PBEsol run on NbSi3C2Ge2 (space group P3m1), at 15 GPa finished: N(E) within ~0.2 eV of EF = 0.249 states/eV per atom
PBE run on Fe3GaBi (space group R-3m), +1.6% biaxial strain in the (0001) plane, other dimensions held finished: N(E) within ~0.2 eV of EF = 0.633 states/eV per atom, near-EF spin polarization = -10.00 %, largest single-site spin moment (m_max) = 2.287 Bohr magnetons, E_strained − E_unstrained = 4.723 meV/atom, ⟨σ∥⟩ (tension positive) = 3.179 GPa
PBE+rVV10L run on SrCaTa2O6 (space group I-42m), +3% biaxial strain in the (110) plane finished: N(E) within ~0.2 eV of EF = 0.274 states/eV per atom
revTPSS run on TaNb3N4 (space group R-3m) finished: N(E) within ~0.2 eV of EF = 0.436 states/eV per atom